Simulation summary

[r2SCAN meta-GGA] NbMoAl10 (space group P312), V_Al^× center (site 5 of 5), 36-atom cell, from the pure elements: formation energy = 2.48 eV